Calculated properties

formula, theory, remark, result
α-Tl (10-10)/orthorhombic Ag2GeO3 (010), r2SCAN+rVV10, -, minimum interfacial distance 2.42 angstrom; interface dipole -1.75 eV
"face-centered cubic Al (110)/cubic IrP3 (110), lattice match 2", r2SCAN+rVV10, this method failed a lab check: work of separation, ideal work of separation (W_sep) 2.64 J m-2
CdTe (110)–YSb interface, r2SCAN meta-GGA, -, specific interfacial energy -0.480 J m-2
tetragonal BiOF (001)/tetragonal Cu2ZnGeS4 (001), r2SCAN+rVV10, -, ideal work of separation (W_sep) 0.486 J m-2; minimum interfacial distance 2.23 angstrom; interface dipole -0.546 eV